Crystal; Case; Functional; Remark; Result
C on an interstitial site at the (131) twin boundary in C54-structured TiSi₂; one solute per 0.73 nm² of boundary, lattice parameters ordered a < b < c; GGA-PBEsol; not checked against measurements; segregation energy from an interstitial site in bulk TiSi2 (negative if bound) (most stable site) -1.21 eV
interstitial O at the coincidence interface of C54 TiSi2(001) with Si-terminated 3C-SiC(111); area per solute 0.59 nm², commensurate at 3:7 surface cells, twist angle of 10.7°, in-plane strains of 1.6% and 1% in SiC, lattice axes labelled a < b < c; GGA-PBEsol; "not checked against measurements; an idealized interface, with no sites tried inside the SiC"; segregation energy from an interstitial site in bulk TiSi2 (negative if bound) (most stable site) -2.20 eV
interstitial H at the coincidence interface of C54 TiSi2(001) with bcc Ta(110); interface of 6:15 surface cells with one solute atom in each 1.18 nm², lattices rotated 10.7° relative to each other, Ta strain components 1.6% and 0.2%, shortest cell edge a and longest c; RPBE; "not checked against measurements; an idealized interface, with no sites tried inside the Ta"; segregation energy from an interstitial site in bulk TiSi2 (negative if bound) (most stable site) -0.89 eV
interstitial O at the coincidence interface of C54 TiSi2(001) with Ta-terminated WC-type TaN(0001); most stable interstitial site, one solute atom per 1.38 nm², matched at 7:19 surface cells, rotated by 4.2°, TaN strained by -1.2% and -1.8%, with a the shortest axis and c the longest; r²SCAN; "not checked against measurements; an idealized interface, with no sites tried inside the TaN; the host has moments that may be an artifact"; segregation energy from an interstitial site in bulk TiSi2 (negative if bound) -2.44 eV
interstitial F at the coincidence interface of C54 TiSi2(001) with two sheets of graphene; one solute atom per 0.59 nm², matched at 1:4 surface cells, rotated by 0.1°, graphene strained by -2.8% and -3.4%, with a the shortest axis and c the longest; RPBE+D4; "not checked against measurements; an idealized interface, with no sites tried inside the graphene"; segregation energy from an interstitial site in bulk TiSi2 (negative if bound) (most stable site) -4.02 eV
interstitial F at the metastable form of the coincidence interface of C54 TiSi2(001) with N-terminated wurtzite AlN(000-1); area per solute 0.79 nm², commensurate at 4:9 surface cells, twist angle of 0.1°, in-plane strains of 2.5% and 1.9% in AlN, lattice axes labelled a < b < c; r²SCAN; "not checked against measurements; an idealized interface, with no sites tried inside the AlN; the clean interface may be only metastable"; segregation energy from an interstitial site in bulk TiSi2 (negative if bound) (most stable site) -3.79 eV